Simulation summary

[r2SCAN meta-GGA] Au4Ga3Sb3 (space group P3m1, trigonal): real part of the dielectric function at 633 nm = -19, absorptive part ε2 of the complex permittivity for 633 nm light = 27
[r2SCAN meta-GGA] Mg8Ga2Sn (space group C2/m, monoclinic) (remark: metallic, and in good metals electrons carry most of the heat): Pugh's ratio B/G = 2.21, longitudinal sound velocity = 4.73 km s⁻¹, transverse sound velocity = 2.51 km s⁻¹, mean sound velocity vm = 2.81 km s⁻¹, Debye characteristic temperature = 302 K, minimum phonon thermal conductivity = 0.71 W/m·K
[r2SCAN meta-GGA] L21 ThAu2In: reflectivity at 450 nm = 39 %, reflectivity at 550 nm = 47 %, reflectivity at 633 nm = 69 %, reflectivity at 650 nm = 72 %
[r2SCAN meta-GGA] Na2Cr2O7·2H2O (space group P2_1, monoclinic): distance between the nearest oxygen and hydrogen atoms = 0.97 Å, distance between the nearest chromium and oxygen atoms = 1.60 Å, distance between the nearest sodium and oxygen atoms = 2.33 Å
[r²SCAN+rVV10] HfTe (space group P4/nmm): average imaginary part of the interband relative permittivity (800–2500 nm) = 18
[HSE06 hybrid DFT] Bi2MoO6 (space group Pca2_1, orthorhombic): calculated smallest direct band-gap energy Eg,dir = 3.24 eV, calculated band gap in the presence of spin-orbit coupling = 3.20 eV, calculated spin-orbit-corrected direct band-gap energy = 3.23 eV [measured: optical gap 2.72 eV (direct transition assumed, diffuse reflectance Tauc plot)]
[r2SCAN meta-GGA] Pd3Cu3Ag (space group P63/m): principal component of the electric field gradient at the palladium site = 0.68 ×10²¹ V/m², Pd quadrupolar asymmetry parameter ηQ = 0.37, absolute value of the nuclear quadrupole coupling constant of palladium = 10.8 MHz, highest NQR transition frequency for Pd = 3.17 MHz, principal component of the electric field gradient at the copper site = 1.40 ×10²¹ V/m², Cu quadrupolar asymmetry parameter ηQ = 0.90
[r2SCAN meta-GGA] Li2(BF4)F (space group I4_1/amd, tetragonal): m*_DOS (electrons) = 0.71 mₑ, 300 K effective density of conduction-band states NC = 1.5e+19 cm⁻³, energy separation between the two lowest conduction bands = 2.87 eV, hole effective mass mp* = 30 mₑ, density-of-states mass md* for holes = 35 mₑ, valence band effective density of states Nv at room temperature = 5.3e+21 cm⁻³
[r²SCAN+U] Li4MnO4 (space group P-1, triclinic): energy above the convex hull = 116 meV per atom, crystallographic density Dx = 3.00 g cm⁻³
[r2SCAN meta-GGA] Rh5Ir6Cu (space group Immm, orthorhombic): CIE L* = 91, CIELAB red-green coordinate a* = 0.00, CIELAB b* = 1, CIELAB chroma C* = 1
[HSE06 hybrid DFT] LuRhF6 (space group Fm-3m, cubic): calculated band-gap energy = 4.41 eV
[r²SCAN+rVV10] La5Ge2P2 (space group Cmce): La 5d partial density of states at the Fermi level per eV per La atom = 1.17, La 4f partial density of states at the Fermi level per eV per La atom = 0.092, Ge 4s partial density of states at the Fermi level per eV per Ge atom = 0.011, Ge 4p partial density of states at the Fermi level per eV per Ge atom = 0.20, P 3p partial density of states at the Fermi level per eV per P atom = 0.078
[r²SCAN+rVV10 shifted to the HSE06 gap] C13H12AgN3S2 (space group P-1, triclinic): long-wavelength limit of the optical refractive index n∞ = 1.86, ε_inf = 3.47, n(589 nm) = 1.92, birefringence in the long-wavelength limit = 0.138, refractive-index anisotropy at 589 nm = 0.152, Abbe number = 22
[r2SCAN meta-GGA] SrPd9Al2 (space group I4_1/amd, tetragonal): principal component of the electric field gradient at the strontium site = -0.69 ×10²¹ V/m², Sr quadrupolar asymmetry parameter ηQ = 0.00, absolute value of the nuclear quadrupole coupling constant of strontium = 5.07 MHz, highest NQR transition frequency for Sr = 0.846 MHz, principal component of the electric field gradient at the aluminum site = 1.79 ×10²¹ V/m², Al quadrupolar asymmetry parameter ηQ = 0.22
[r2SCAN meta-GGA] AuInS2 (space group P6_3/mmc, hexagonal): bulk modulus = 58.8 GPa
[r2SCAN meta-GGA] Zr2S (space group Pnma): E_f = -1.22 eV/atom